- Cu2CdSnTe4 (space group I-42m): r2SCAN+rVV10 compression modulus 52 GPa
- PdAuSb<sub>2</sub> (space group P-3m1): r²SCAN density ρ 10.21 g/cm^3, energy relative to competing phases 28 meV atom⁻¹, cohesive energy 3.38 eV atom⁻¹, N(E<sub>F</sub>) 0.39 per eV per atom
- UWO<sub>5</sub> (space group P222<sub>1</sub>): r²SCAN κ-weighted median phonon MFP (r2SCAN, BTE, 300 K) 26.1 nm, r2SCAN BTE 4ph share of heat-carrying phonon scattering at T = 300 K 8.2 %
- (112)-oriented VNi<sub>5</sub>Cu<sub>2</sub> surface (space group I4/mmm), spin-paired calculation: r²SCAN γ<sub>surf</sub> 2.49 J m⁻²
- Sr<sub>2</sub>ZrNb<sub>4</sub>O<sub>9</sub> (space group P4/mmm): r²SCAN spin polarization P of the electric current (P < 0 for minority spin) 0.00 %, smallest principal value of the plasma frequency tensor 0.83 eV, highest Drude plasma frequency along any direction 2.59 eV, resistivity × mean free path (ρλ) 45.4 10⁻¹⁶ Ω m², best-axis resistivity scaling figure of merit ρ<sub>0</sub> × λ 33.6 10⁻¹⁶ Ω m², resistivity times electron mean free path along the axis where the product is largest 150.8 10⁻¹⁶ Ω m²
- HfGeS<sub>3</sub> (space group Pnma): r2SCAN+rVV10 compression modulus 28 GPa
- Zn<sub>3</sub>In<sub>2</sub>Te<sub>6</sub> (space group R3): r²SCAN enthalpy of formation -0.51 eV atom⁻¹
- titanium tin carbide MAX phase (space group P6<sub>3</sub>/mmc): the bands' velocities (r2SCAN, with PBEsol's spin-orbit correction) ω<sub>p</sub> (r2SCAN + SOC correction, if any) 4.59 eV
- SrNi<sub>3</sub>Ge<sub>2</sub> (space group P6<sub>3</sub>/mmc): r²SCAN enthalpy of formation -0.46 eV atom⁻¹
- Cu2Al2SeS3 (space group C2): derived from AMSET without the carriers' screening of phonons (r2SCAN's bands fitted to HSE06's, with spin-orbit coupling), and from the phonons' Boltzmann equation (r2SCAN) figure of merit zT at 600 K and optimal hole doping, with κ<sub>l</sub> scaled from its 300 K value 0.225
- (211)-oriented YPt<sub>2</sub>Zn<sub>4</sub> surface (space group P4<sub>2</sub>/mnm): r²SCAN workfunction 4.17 eV
- silicon pyrophosphate (SiP<sub>2</sub>O<sub>7</sub>) (space group P6<sub>3</sub>/m): r2SCAN+rVV10 G-modulus 75 GPa, Young's modulus of elasticity 178 GPa
- ordered Ta<sub>0.2</sub>Nb<sub>0.8</sub>C (space group Immm): r²SCAN compression modulus 318 GPa
- CaCu<sub>3</sub>Ge<sub>2</sub> (space group C2/m): r²SCAN density ρ 6.28 g/cm^3, cohesive energy 3.87 eV atom⁻¹, N(E<sub>F</sub>) 0.427 per eV per atom
- InGaS3 (space group P61), (0001) surface: r2SCAN+rVV10 (remark: may be polar) γ<sub>surf</sub> 0.66 J m⁻²
- CaMn<sub>4</sub>O<sub>8</sub> (space group P-1): r2SCAN+U highest magnetic moment on any atom 3.29 μB, magnetic polarization J 0.00 T, energetic preference for ferromagnetism over the lowest-lying alternative ordering -25 meV per magnetic atom
- InF3 (space group R-3c): r²SCAN net magnetic moment μ 0.00 μ_B/atom
- SrPbO2 (space group P21/c): r2SCAN+rVV10 density ρ 7.65 g/cm^3, energy relative to competing phases 34 meV atom⁻¹, cohesive energy 4.78 eV atom⁻¹
- (110)-oriented ZnAl<sub>2</sub>GeN<sub>4</sub> surface (space group I-42m): r²SCAN γ<sub>surf</sub> 2.26 J m⁻²
- Ni<sub>3</sub>Sn<sub>7</sub> (space group Im-3m): anisotropic Eliashberg theory in PBEsol critical temperature within the anisotropic Migdal–Eliashberg formalism 2.0 K
- Mn<sub>3</sub>FeS<sub>6</sub> (space group R-3): r2SCAN+rVV10 net magnetic moment μ 0.70 μ_B/atom
- (010)-oriented HfTa<sub>3</sub>C<sub>4</sub> surface (space group Cmmm): GGA-PBEsol γ<sub>surf</sub> 1.86 J m⁻²
- (31-1)-oriented TlAgHgSe<sub>3</sub> surface (space group Cm): r2SCAN+rVV10 γ<sub>surf</sub> 0.36 J m⁻²
- SrIn<sub>2</sub>P<sub>2</sub> (space group P6<sub>3</sub>/mmc): HSE theoretical direct band gap 1.02 eV
- TaI<sub>2</sub>Br<sub>2</sub> (space group Immm): AMSET without the carriers' screening of phonons (r2SCAN's bands fitted to HSE06's, with spin-orbit coupling) hole mobility at 900 K (AMSET) 0.0 cm²/(V s), AMSET power factor S²σ at optimal hole doping at 900 K 2.0 μW/(cm K²), p-type Seebeck coefficient S (10¹⁹ cm⁻³, 900 K, AMSET) 633 μV K⁻¹, dimensionless figure of merit at 900 K, optimized over hole concentration, for an assumed phonon thermal conductivity 0.17, hole mobility μ<sub>h</sub> at 900 K along the second-highest-mobility axis (AMSET) 0.0 cm²/(V s), hole POP scattering rate at 900 K (undoped crystal) 718.5 per ps
- (100)-oriented Sr<sub>2</sub>IrO<sub>5</sub> surface (space group Pnma): r²SCAN γ<sub>surf</sub> 0.82 J m⁻²
- ordered InTe<sub>0.5</sub>Se<sub>0.5</sub> (space group R3m), gap: G0W0, wavelength: 589, thickness: 500: r2SCAN with spin-orbit coupling, by independent particles and with the shift to G0W0's gap, where absorption reaches 1 per μm photon energy at which the absorption coefficient reaches 1 μm⁻¹ with spin-orbit coupling 1.04 eV
- ZnAlAsSe (space group R3m): r2SCAN+rVV10 G-modulus 37 GPa, Young's modulus of elasticity 95 GPa
- NbPd7 (space group I4/mmm): r²SCAN net magnetic moment μ 0.00 μ_B/atom
- (130)-oriented CrB-type HfAl surface: r²SCAN workfunction 4.21 eV
- (20-21)-oriented Ni3Sn-type Ti<sub>3</sub>In surface: r2SCAN+rVV10 workfunction 4.29 eV
- (121)-oriented CeV<sub>2</sub>O<sub>5</sub> surface (space group Pbam): r²SCAN γ<sub>surf</sub> 1.20 J m⁻²